Simulation summary

Formula & Case & Functional & Remark & Log10 of the uptake rate on Cu(111) over that on HfO2 (150 °C) & Log10 of the uptake rate on Cu(111) over that on HfO2 (250 °C) & Log10 of the uptake rate on Cu(111) over that on HfO2 (350 °C) \\
\hline
bare Cu(111) versus amorphous HfO2 with 6.7 OH per nm² & initial uptake of HfI4 after the inhibitor bis(dimethylamino)dimethylsilane (100 Pa; a layer with a one-molecule gap in each cell wherever it stays), precursor at 10 Pa & transition-state theory on rev-vdW-DF2//r²SCAN+rVV10 (no better than guessing on published processes) & this method missed its lab check on sticking probabilities; first steps on ideal surfaces, not a film's selectivity; one patch of a glass that a learned potential made; this approach missed its lab check on selectivity; uptake on Cu(111) may be too high; uptake on HfO2 is rough & 0.0 & 0.0 & -0.6 \\